Relaxed structures from a DFT study of interstitial O near the interface of SiO2 on the polar faces of Al0.25Ga0.75N

They can include metastable forms and reference structures, such as a clean host or a free molecule. Learned potentials proposed many of the starting structures, and made any amorphous part.

A periodic cell (Al20Ga59H6N75O74Si33), relaxed in HSE06:
267
Lattice="11.4786 0 0 -0.4415 11.4701 0 0.8757 -0.6175 24.9292" pbc="T T T"
H 4.155 2.763 0.017
N 2.301 8.858 0.446
N 8.513 7.194 0.481
N 0.206 6.417 0.615
N 4.628 11.069 0.607
N 9.404 4.17 0.668
N 6.202 4.928 0.652
N 5.439 7.953 0.712
N 10.763 9.566 0.846
N 7.788 10.336 0.849
N 1.874 0.412 0.901
N 10.363 1.139 0.94
N 7.223 1.924 0.864
N 1.034 3.377 0.895
N 3.28 5.684 0.947
N 4.122 2.669 1.028
Ga 8.011 5.412 1.202
Ga 1.907 7.049 1.246
Ga 10.331 7.695 1.185
Ga 4.098 9.308 1.229
Ga 3.748 0.832 1.349
Ga 11.163 4.706 1.313
Ga 7.24 8.527 1.315
Al 1.054 10.066 1.305
Ga 6.798 0.103 1.357
Ga 9.01 2.41 1.405
Al 5.046 6.195 1.393
Al 9.49 10.856 1.44
Al 0.577 1.645 1.489
Ga 5.9 3.205 1.451
Ga 2.765 3.896 1.554
N 8.028 5.45 3.207
N 1.982 7.012 3.247
N 10.292 7.708 3.18
N 4.113 9.226 3.228
N 1.107 9.978 3.214
N 6.778 0.095 3.305
N 3.729 0.843 3.317
N 0.622 1.636 3.346
N 8.978 2.41 3.347
N 11.174 4.693 3.271
N 5.017 6.224 3.291
N 7.17 8.489 3.258
N 9.449 10.79 3.311
N 5.913 3.22 3.387
N 2.8 3.971 3.463
Ga 1.951 0.323 3.894
Ga 10.317 1.12 3.933
Ga 9.392 4.219 3.907
Al 6.326 4.977 3.92
Al 3.267 5.745 3.919
Ga 0.175 6.477 3.869
Ga 8.525 7.217 3.869
Al 5.434 7.991 3.87
Al 2.391 8.754 3.887
Ga 10.784 9.489 3.853
Ga 7.664 10.279 3.916
Ga 4.582 11.016 3.929
Ga 7.208 1.887 3.957
Ga 4.143 2.643 3.968
Ga 1.009 3.429 3.977
N 1.939 0.338 5.836
N 6.33 4.973 5.815
N 3.238 5.76 5.821
N 0.191 6.45 5.845
N 8.53 7.245 5.828
N 5.422 8.027 5.779
N 2.409 8.737 5.813
N 10.776 9.508 5.803
N 10.317 1.11 5.866
N 7.193 1.842 5.895
N 4.126 2.643 5.905
N 0.986 3.441 5.9
N 9.443 4.218 5.859
N 7.626 10.31 5.871
N 4.604 11.005 5.891
Ga 8.982 2.401 6.448
Ga 2.783 3.957 6.449
Al 1.931 6.981 6.423
Ga 9.433 10.777 6.443
Al 6.77 0.089 6.48
Ga 3.703 0.836 6.484
Ga 0.613 1.617 6.477
Ga 5.905 3.188 6.493
Al 11.18 4.699 6.455
Ga 8.084 5.466 6.508
Ga 5.017 6.248 6.499
Ga 10.306 7.74 6.45
Ga 7.182 8.506 6.487
Al 4.148 9.252 6.45
Ga 1.057 10.027 6.452
N 11.181 4.668 8.337
N 1.931 6.96 8.326
N 6.764 0.108 8.376
N 3.674 0.881 8.437
N 0.649 1.574 8.418
N 8.979 2.386 8.368
N 5.87 3.228 8.444
N 2.812 3.917 8.387
N 10.277 7.769 8.398
N 4.182 9.229 8.363
N 1.067 10.09 8.417
N 9.44 10.765 8.379
N 8.037 5.444 8.461
N 5.065 6.245 8.492
N 7.138 8.48 8.453
Al 4.119 2.675 8.934
Ga 0.117 6.463 8.933
Ga 2.385 8.76 8.909
Al 1.956 0.366 9.04
Ga 10.308 1.1 8.965
Ga 7.211 1.909 9.018
Ga 1.033 3.39 9.029
Ga 9.415 4.165 9.013
Ga 3.28 5.681 9.023
Ga 7.66 10.28 8.994
Ga 4.566 11.038 9.019
Al 6.324 4.952 9.132
Ga 8.515 7.239 9.098
Al 5.427 8.005 9.145
Ga 10.777 9.534 9.067
N 4.087 2.722 10.773
N 2.36 8.687 10.845
N 10.297 1.114 10.867
N 9.433 4.103 10.923
N 0.155 6.487 10.856
N 7.694 10.29 10.912
N 1.989 0.383 10.991
N 7.256 1.912 10.966
N 0.991 3.307 10.974
N 3.205 5.721 11.008
N 8.535 7.241 11.038
N 4.532 11.019 11.007
N 6.316 4.93 11.093
N 5.345 8.076 11.135
N 10.825 9.577 11.066
Al 1.877 6.951 11.16
Ga 6.794 0.111 11.513
Ga 3.799 0.993 11.476
Al 0.545 1.537 11.545
Al 9.022 2.367 11.543
Ga 11.197 4.671 11.514
Ga 1.173 10.046 11.548
Ga 9.432 10.83 11.531
Ga 5.822 3.079 11.571
Ga 2.748 3.889 11.641
Ga 8.161 5.405 11.657
Ga 10.332 7.736 11.73
Ga 7.219 8.54 11.677
Al 3.944 9.33 11.651
Ga 4.974 6.215 11.792
O 5.084 1.996 13.03
O 2.709 9.714 13.106
O 11.708 0.939 13.157
O 9.315 2.132 13.233
H 2.801 3.78 13.164
O 11.379 5.147 13.249
H 10.539 7.85 13.249
O 6.929 -0.075 13.282
O 8.694 5.253 13.373
O 7.522 8.919 13.445
O 4.981 6.054 13.62
O 9.076 11.041 13.719
Si 10.296 1.079 13.939
Si 7.493 10.409 14.031
Si 10.081 5.235 14.183
Si 5.21 2.271 14.641
O 3.282 7.69 14.664
Si 3.01 9.268 14.688
O 6.381 3.412 14.787
Si 4.147 6.348 14.966
O 4.382 10.047 14.952
O 3.734 2.704 15.142
O 10.169 3.998 15.213
O 3.006 5.215 15.227
O 10.088 6.544 15.172
O 10.635 1.455 15.471
O 5.615 1.016 15.559
O 6.919 10.476 15.554
O 1.162 3.226 15.675
Si 2.694 3.739 15.812
O 1.863 9.538 15.797
O 7.754 5.572 15.9
Si 5.378 10.921 15.87
Si 11.076 2.945 15.996
Si 7.127 4.06 16.079
O 5.055 6.55 16.334
Si 8.945 6.653 16.29
O 8.629 8.248 16.525
O 10.906 9.641 16.648
O 8.149 2.997 16.74
Si 0.958 9.382 17.147
O 5.941 4.25 17.168
O 2.979 3.787 17.379
Si 9.461 9.376 17.353
O 4.912 10.589 17.374
O 10.635 3.044 17.563
O 8.6 10.725 17.638
Si 5.596 5.747 17.672
O 9.466 6.167 17.743
O 1.074 7.931 17.905
Si 9.084 2.954 18.072
O 1.433 10.527 18.212
O 6.924 6.264 18.499
Si 3.129 4.604 18.74
O 4.389 5.626 18.729
O 9.865 8.895 18.849
Si 5.387 -0.45 18.931
O 8.899 1.577 18.871
Si 8.434 5.763 18.925
Si 8.48 0.033 18.967
O 1.827 5.539 18.955
O 8.597 4.152 19.064
O 6.91 -0.06 19.2
O 4.499 0.892 19.153
Si 1.389 7.061 19.263
Si 1.681 -0.386 19.733
O 3.384 3.421 19.795
O 4.467 9.737 19.822
O 2.082 1.166 19.927
O 2.62 7.808 19.995
Si 3.556 1.848 20.078
Si 9.955 9.83 20.177
O 11.191 10.855 20.157
O 8.92 6.481 20.284
O 11.591 6.889 20.268
O 8.666 10.778 20.273
Si 3.266 9.1 20.714
O 2.141 10.255 20.785
Si 10.197 7.123 21.045
O 10.053 8.713 21.316
O 4.228 1.881 21.542
O 5.833 -0.15 22.141
O 3.619 8.645 22.245
O 5.599 4.474 22.433
Si 5.193 1.225 22.634
O 2.801 5.036 22.599
O 10.118 6.473 22.56
Si 4.3 5.081 23.12
O 6.125 8.659 23.198
O 11.543 4.266 23.291
O 1.492 7.389 23.302
O 10.214 1.939 23.368
O 6.265 2.14 23.427
O 8.807 4.138 23.362
O 7.426 6.29 23.42
Ga 6.972 3.894 23.548
Ga 1.291 5.577 23.526
O 8.207 -0.542 23.592
O 1.554 0.918 23.553
O 4.729 6.575 23.614
Si 2.673 8.42 23.564
O 8.741 8.355 23.564
Ga 6.018 10.404 23.551
O 10.341 10.373 23.631
Si 8.986 6.774 23.678
O 2.009 9.908 23.667
O 4.126 0.664 23.785
Si 10.23 3.486 23.776
Ga 11.282 0.616 23.889
Si 6.174 7.258 23.875
Si 8.872 9.877 24.011
Si 2.712 -0.03 24.078
O 4.193 4.321 24.619
H 8.082 1.282 24.771
H 1.985 2.704 24.807
H 11.596 9.056 24.757

A periodic cell (Al20Ga59H6N75O74Si33), relaxed in HSE06:
267
Lattice="11.4786 0 0 -0.4415 11.4701 0 0.8757 -0.6175 24.9292" pbc="T T T"
N 8.497 7.187 0.499
N 2.314 8.854 0.458
N 3.334 5.804 0.622
N 9.421 4.165 0.686
N 6.261 4.899 0.717
N 0.182 6.46 0.705
N 5.466 8.069 0.838
N 7.784 10.386 0.821
N 1.919 0.45 0.881
N 10.413 1.162 0.939
N 7.232 1.904 0.855
N 4.128 2.718 0.922
N 1.062 3.431 0.85
N 10.759 9.584 0.869
N 4.569 11.109 0.949
Ga 10.316 7.726 1.242
Ga 11.169 4.717 1.346
Ga 8.042 5.412 1.257
Al 5.05 6.217 1.295
Ga 1.945 7.065 1.257
Ga 4.061 9.387 1.327
Al 1.066 10.099 1.295
Ga 6.74 0.096 1.382
Ga 3.75 0.89 1.432
Ga 9.018 2.398 1.4
Ga 2.824 4.04 1.377
Ga 7.278 8.575 1.364
Al 9.496 10.893 1.444
Al 0.631 1.687 1.471
Ga 5.908 3.177 1.49
N 8.05 5.477 3.242
N 5.03 6.267 3.227
N 1.98 7.046 3.249
N 10.288 7.744 3.22
N 1.111 10.018 3.218
N 0.636 1.681 3.334
N 8.982 2.434 3.346
N 2.826 4.057 3.327
N 11.18 4.719 3.289
N 7.193 8.525 3.301
N 4.094 9.239 3.34
N 9.454 10.826 3.317
N 6.812 0.127 3.357
N 3.702 0.931 3.393
N 5.915 3.238 3.403
Ga 1.945 0.363 3.917
Ga 10.332 1.158 3.932
Ga 1.054 3.476 3.938
Ga 9.402 4.233 3.925
Al 6.327 5.011 3.902
Al 3.283 5.799 3.891
Ga 0.18 6.507 3.877
Ga 8.531 7.245 3.91
Al 5.436 8.024 3.886
Al 2.38 8.785 3.922
Ga 10.79 9.53 3.866
Ga 4.581 11.064 3.908
Ga 7.219 1.907 3.982
Ga 4.125 2.718 3.972
Ga 7.677 10.318 3.956
N 6.329 5.003 5.808
N 3.243 5.789 5.805
N 5.431 8.045 5.799
N 2.392 8.76 5.846
N 10.774 9.535 5.82
N 1.93 0.364 5.858
N 10.321 1.139 5.872
N 7.194 1.875 5.921
N 4.119 2.695 5.912
N 1.005 3.474 5.875
N 9.446 4.237 5.876
N 0.192 6.474 5.856
N 8.533 7.266 5.863
N 7.633 10.334 5.909
N 4.602 11.041 5.902
Al 1.931 7.002 6.433
Al 4.148 9.283 6.443
Al 6.764 0.116 6.49
Ga 3.704 0.87 6.477
Ga 0.617 1.655 6.479
Ga 8.984 2.423 6.464
Ga 5.903 3.222 6.498
Ga 2.784 3.996 6.463
Al 11.188 4.719 6.453
Ga 8.082 5.485 6.518
Ga 5.019 6.272 6.505
Ga 10.31 7.764 6.466
Ga 7.184 8.528 6.511
Ga 1.05 10.056 6.472
Ga 9.438 10.807 6.462
N 11.181 4.682 8.342
N 1.928 6.972 8.34
N 6.76 0.127 8.393
N 3.67 0.904 8.442
N 0.646 1.6 8.425
N 8.976 2.402 8.386
N 2.806 3.941 8.399
N 10.277 7.784 8.418
N 4.182 9.247 8.368
N 1.061 10.111 8.436
N 9.44 10.784 8.402
N 5.866 3.25 8.456
N 8.033 5.459 8.477
N 5.062 6.262 8.503
N 7.137 8.496 8.479
Al 4.114 2.695 8.938
Ga 0.114 6.474 8.946
Ga 2.384 8.78 8.905
Al 1.952 0.388 9.046
Ga 10.308 1.121 8.977
Ga 7.206 1.927 9.028
Ga 1.03 3.408 9.043
Ga 9.413 4.181 9.023
Ga 3.281 5.699 9.037
Ga 7.654 10.3 9.007
Ga 4.558 11.057 9.023
Al 6.319 4.97 9.146
Ga 8.512 7.252 9.115
Ga 10.775 9.549 9.081
Al 5.421 8.023 9.154
N 4.078 2.739 10.778
N 2.354 8.702 10.84
N 10.291 1.127 10.882
N 9.426 4.114 10.936
N 0.15 6.492 10.877
N 7.683 10.3 10.931
N 1.981 0.395 11.005
N 7.246 1.923 10.983
N 0.985 3.316 10.991
N 3.2 5.735 11.021
N 4.52 11.028 11.023
N 6.304 4.944 11.114
N 8.528 7.247 11.062
N 10.818 9.581 11.084
Al 1.873 6.967 11.154
N 5.335 8.083 11.156
Ga 6.782 0.121 11.531
Ga 3.79 1.008 11.483
Ga 11.191 4.677 11.53
Ga 9.425 10.838 11.523
Al 0.538 1.544 11.563
Al 9.014 2.377 11.558
Ga 5.81 3.09 11.573
Ga 1.166 10.052 11.559
Ga 2.741 3.904 11.651
Ga 8.153 5.41 11.674
Ga 10.326 7.743 11.748
Ga 7.209 8.549 11.693
Al 3.932 9.335 11.655
Ga 4.96 6.224 11.819
O 5.049 1.989 13.031
O 2.649 9.667 13.122
O 11.692 0.935 13.174
H 2.8 3.806 13.176
O 6.916 -0.061 13.305
O 9.303 2.13 13.25
O 11.349 5.101 13.281
H 10.531 7.84 13.27
O 8.663 5.215 13.398
O 7.493 8.923 13.467
O 4.931 6.054 13.655
O 9.053 11.036 13.758
Si 10.277 1.066 13.952
Si 7.47 10.413 14.053
Si 10.049 5.191 14.207
Si 5.163 2.248 14.64
O 3.227 7.66 14.748
Si 2.971 9.239 14.701
O 6.344 3.374 14.811
O 4.367 10.006 14.889
Si 4.109 6.321 15.014
O 3.687 2.677 15.147
O 10.05 6.504 15.196
O 10.133 3.972 15.269
O 2.977 5.183 15.295
O 10.612 1.425 15.491
O 5.557 0.987 15.555
O 6.874 10.467 15.58
O 1.127 3.204 15.742
O 1.859 9.554 15.842
Si 5.316 10.891 15.842
Si 2.666 3.701 15.86
O 7.724 5.503 15.936
Si 11.04 2.907 16.037
Si 7.092 3.994 16.111
Si 8.909 6.586 16.314
O 5.028 6.499 16.386
O 8.579 8.182 16.553
O 10.883 9.544 16.653
O 8.101 2.916 16.779
O 5.912 4.187 17.206
Si 0.94 9.364 17.176
O 4.751 10.557 17.318
O 2.978 3.705 17.427
Si 9.441 9.299 17.351
O 10.585 2.957 17.608
Si 5.566 5.682 17.714
O 8.614 10.672 17.652
O 9.437 6.103 17.769
O 1.106 7.932 17.961
Si 9.036 2.874 18.11
O 1.309 10.548 18.243
O 6.9 6.194 18.543
Si 3.098 4.535 18.785
O 4.372 5.541 18.784
Si 5.244 -0.467 18.867
Si 8.384 -0.048 18.924
O 8.832 1.487 18.925
O 9.812 8.838 18.863
O 1.801 5.491 18.954
Si 8.414 5.694 18.956
O 6.817 -0.181 19.062
O 4.423 0.903 19.113
O 8.563 4.078 19.098
Si 1.391 7.014 19.295
Si 1.548 -0.421 19.782
O 4.293 9.743 19.773
O 3.29 3.371 19.877
O 2.057 1.081 20.065
O 2.631 7.693 20.081
O 11.005 10.896 20.144
Si 3.529 1.8 20.154
Si 9.865 9.763 20.188
O 8.919 6.408 20.31
O 11.575 6.86 20.274
O 8.425 10.582 20.306
Si 3.17 9.062 20.738
O 1.917 10.087 20.791
Si 10.193 7.059 21.072
O 10.013 8.662 21.324
O 5.976 -0.148 21.635
O 4.317 1.811 21.555
O 6.44 8.352 21.878
Ga 6.783 10.121 21.938
O 3.634 8.764 22.277
Si 5.357 1.036 22.531
O 10.147 6.433 22.585
Si 6.231 7.307 23.068
O 5.389 4.12 23.237
O 4.793 6.569 23.17
O 1.606 7.316 23.245
O 6.511 1.863 23.304
O 11.522 4.279 23.299
O 2.807 4.741 23.282
O 7.465 6.232 23.255
O 7.763 10.706 23.304
O 10.294 1.907 23.381
O 8.815 4.052 23.373
O 1.672 0.897 23.522
O 4.303 0.36 23.622
O 8.795 8.311 23.567
Si 2.696 8.42 23.596
O 10.356 10.38 23.647
Ga 7.056 3.647 23.709
Si 4.275 5.115 23.736
Ga 1.242 5.573 23.685
Si 8.985 6.726 23.688
O 1.941 9.86 23.738
Si 10.255 3.451 23.803
Ga 11.393 0.6 23.901
Si 8.895 9.837 24.004
Si 2.818 -0.079 24.052
O 6.261 8.16 24.48
H 8.028 1.252 24.763
H 5.098 2.064 24.838
H 1.948 2.775 24.756
H 11.591 9.071 24.78

A periodic cell (Al20Ga59H6N75O74Si33, charge +1, net moment 1 μB), relaxed in HSE06:
267
Lattice="11.4786 0 0 -0.4415 11.4701 0 0.8757 -0.6175 24.9292" pbc="T T T"
H 4.121 2.772 0
N 2.315 8.854 0.42
N 8.527 7.191 0.485
N 0.216 6.417 0.613
N 4.636 11.075 0.6
N 9.426 4.17 0.676
N 6.236 4.949 0.667
N 5.445 7.951 0.686
N 7.236 1.929 0.848
N 10.775 9.565 0.845
N 7.798 10.331 0.847
N 1.888 0.414 0.892
N 10.371 1.131 0.935
N 1.054 3.376 0.895
N 4.142 2.667 1.006
N 3.299 5.683 0.954
Ga 8.059 5.421 1.25
Ga 10.349 7.699 1.204
Ga 4.104 9.312 1.228
Ga 11.188 4.705 1.331
Ga 1.913 7.051 1.252
Ga 7.252 8.528 1.323
Al 1.066 10.064 1.306
Ga 6.812 0.104 1.364
Ga 3.756 0.831 1.365
Ga 9.028 2.406 1.418
Al 5.059 6.21 1.417
Al 0.585 1.643 1.493
Ga 5.916 3.205 1.454
Al 9.5 10.851 1.45
Ga 2.778 3.887 1.574
N 8.046 5.45 3.222
N 1.997 7.011 3.24
N 10.306 7.707 3.184
N 4.127 9.226 3.217
N 1.122 9.977 3.207
N 6.79 0.097 3.302
N 3.741 0.845 3.315
N 0.634 1.635 3.344
N 8.991 2.41 3.35
N 11.191 4.692 3.276
N 5.035 6.226 3.296
N 7.181 8.487 3.257
N 9.46 10.788 3.314
N 5.927 3.223 3.376
N 2.816 3.969 3.467
Ga 1.962 0.322 3.905
Ga 10.331 1.117 3.947
Ga 9.412 4.214 3.927
Al 6.34 4.976 3.937
Al 3.28 5.745 3.931
Ga 0.189 6.477 3.884
Ga 8.54 7.223 3.888
Al 5.447 7.995 3.885
Al 2.404 8.754 3.892
Ga 10.799 9.49 3.865
Ga 7.676 10.28 3.927
Ga 4.595 11.016 3.937
Ga 7.223 1.888 3.967
Ga 4.159 2.642 3.984
Ga 1.022 3.424 3.991
N 1.952 0.337 5.837
N 6.343 4.971 5.82
N 3.251 5.759 5.824
N 0.204 6.449 5.848
N 8.542 7.245 5.836
N 5.434 8.028 5.783
N 2.421 8.736 5.81
N 10.79 9.507 5.806
N 10.329 1.109 5.872
N 7.204 1.842 5.897
N 4.141 2.643 5.909
N 0.999 3.439 5.906
N 9.456 4.217 5.867
N 7.638 10.309 5.873
N 4.616 11.005 5.89
Al 1.944 6.981 6.434
Al 6.782 0.089 6.49
Ga 3.714 0.835 6.496
Ga 0.626 1.615 6.493
Ga 8.995 2.398 6.463
Ga 5.918 3.187 6.509
Ga 2.795 3.956 6.463
Al 11.194 4.697 6.469
Ga 8.097 5.466 6.522
Ga 5.029 6.248 6.512
Ga 10.32 7.741 6.465
Ga 7.194 8.507 6.501
Al 4.159 9.252 6.461
Ga 1.07 10.027 6.464
Ga 9.446 10.776 6.456
N 11.192 4.667 8.346
N 1.941 6.958 8.328
N 6.774 0.107 8.381
N 3.684 0.88 8.441
N 0.66 1.572 8.427
N 8.989 2.384 8.377
N 2.822 3.916 8.394
N 10.29 7.768 8.406
N 4.192 9.229 8.366
N 1.079 10.09 8.422
N 9.452 10.762 8.386
N 5.881 3.226 8.451
N 8.048 5.443 8.468
N 5.075 6.244 8.496
N 7.149 8.479 8.459
Al 4.128 2.674 8.946
Ga 0.129 6.461 8.948
Ga 2.394 8.757 8.918
Ga 10.319 1.098 8.979
Ga 7.222 1.907 9.031
Ga 1.043 3.388 9.044
Ga 9.426 4.163 9.026
Ga 3.289 5.681 9.034
Ga 7.672 10.28 9.006
Ga 4.575 11.038 9.031
Al 1.968 0.364 9.057
Al 6.333 4.951 9.143
Ga 8.528 7.238 9.109
Ga 10.79 9.534 9.084
Al 5.437 8.005 9.152
N 4.095 2.722 10.779
N 2.369 8.683 10.847
N 10.306 1.112 10.877
N 9.44 4.102 10.932
N 0.166 6.484 10.868
N 7.704 10.288 10.92
N 2.001 0.383 11.004
N 7.262 1.91 10.975
N 0.998 3.305 10.986
N 3.213 5.72 11.013
N 8.546 7.239 11.045
N 4.54 11.019 11.013
N 6.322 4.928 11.098
N 5.354 8.075 11.137
N 10.838 9.576 11.078
Al 1.887 6.95 11.175
Ga 6.803 0.107 11.52
Ga 3.812 0.996 11.501
Ga 11.204 4.669 11.528
Ga 9.443 10.827 11.545
Al 0.554 1.532 11.56
Al 9.03 2.365 11.553
Ga 5.828 3.077 11.578
Ga 2.756 3.888 11.648
Al 3.953 9.328 11.646
Ga 1.188 10.045 11.575
Ga 8.167 5.404 11.664
Ga 10.342 7.735 11.743
Ga 7.228 8.537 11.682
Ga 4.982 6.215 11.797
O 5.074 1.98 13.032
O 2.682 9.719 13.097
O 11.709 0.929 13.169
O 9.318 2.127 13.242
H 2.81 3.779 13.17
O 6.928 -0.08 13.289
O 11.373 5.147 13.263
H 10.545 7.849 13.262
O 8.684 5.249 13.382
O 7.525 8.911 13.448
O 4.984 6.061 13.624
O 9.075 11.034 13.727
Si 10.296 1.071 13.95
Si 7.491 10.401 14.033
Si 10.071 5.233 14.192
Si 5.195 2.26 14.643
O 3.266 7.69 14.655
Si 2.983 9.266 14.676
O 6.365 3.401 14.79
O 4.354 10.048 14.934
Si 4.138 6.351 14.961
O 3.719 2.695 15.141
O 10.151 3.995 15.221
O 2.998 5.215 15.213
O 10.071 6.542 15.182
O 10.629 1.45 15.482
O 5.601 1.006 15.565
O 6.903 10.459 15.552
O 1.148 3.228 15.669
Si 2.679 3.741 15.795
O 1.824 9.533 15.774
O 7.735 5.563 15.91
Si 5.362 10.908 15.852
Si 11.064 2.943 15.999
Si 7.11 4.049 16.083
O 5.037 6.551 16.338
Si 8.921 6.647 16.292
O 8.584 8.238 16.523
O 10.857 9.632 16.634
O 8.131 2.989 16.748
Si 0.912 9.37 17.114
O 5.922 4.246 17.174
Si 9.413 9.37 17.344
O 2.961 3.799 17.365
O 4.893 10.56 17.356
O 10.625 3.047 17.568
O 8.556 10.72 17.636
Si 5.582 5.746 17.67
O 9.447 6.172 17.751
O 1.037 7.921 17.874
Si 9.075 2.951 18.073
O 1.384 10.505 18.19
O 6.905 6.257 18.514
Si 3.104 4.624 18.717
O 4.374 5.631 18.732
O 9.818 8.886 18.842
Si 5.353 -0.429 18.891
O 8.898 1.575 18.877
O 1.807 5.556 18.95
Si 8.418 5.756 18.927
Si 8.441 0.042 18.957
O 4.438 0.905 19.078
O 8.583 4.146 19.069
O 6.863 -0.005 19.18
Si 1.363 7.078 19.239
Si 1.617 -0.391 19.695
O 1.994 1.175 19.828
O 3.339 3.433 19.777
O 4.443 9.789 19.836
Si 3.464 1.846 19.974
O 2.589 7.843 19.97
O 11.137 10.844 20.149
Si 9.896 9.825 20.165
O 8.905 6.456 20.303
O 11.575 6.916 20.259
O 8.603 10.767 20.267
Si 3.228 9.133 20.691
O 2.104 10.294 20.766
Si 10.181 7.131 21.032
O 9.994 8.713 21.314
O 4.087 1.815 21.47
O 5.927 -0.051 22.175
O 3.599 8.68 22.226
Si 5.074 1.225 22.543
O 5.608 4.327 22.464
O 2.799 4.979 22.622
O 10.149 6.492 22.564
Si 4.279 5.028 23.146
O 6.103 2.361 23.22
O 6.096 8.665 23.175
O 8.892 4.187 23.345
O 11.591 4.23 23.29
O 1.509 7.375 23.276
O 10.197 1.93 23.392
O 7.437 6.246 23.409
Ga 1.284 5.578 23.536
O 4.806 6.513 23.501
Si 2.66 8.434 23.545
O 8.215 -0.551 23.594
O 1.541 0.924 23.553
Ga 7.1 4.139 23.628
O 8.686 8.331 23.576
O 10.342 10.346 23.62
Ga 6.025 10.408 23.568
Si 9.022 6.763 23.686
O 1.981 9.912 23.662
O 4.109 0.666 23.751
Si 10.278 3.475 23.794
Ga 11.271 0.594 23.888
Si 6.192 7.27 23.858
Si 8.875 9.86 24.012
Si 2.692 -0.03 24.078
O 4.262 4.307 24.636
H 8.152 1.267 24.757
H 1.995 2.707 24.806
H 11.601 9.055 24.756
